First-principles data

interstitial H at the Σ3 (112)[1-10] symmetric tilt grain boundary in diamond-cubic Si, charge 0, one solute atom per 1.45 nm² / HSE (remark: not checked against measurements) / E_seg at the most stable segregation site, relative to an interstitial site in bulk Si (negative if bound): -0.70 eV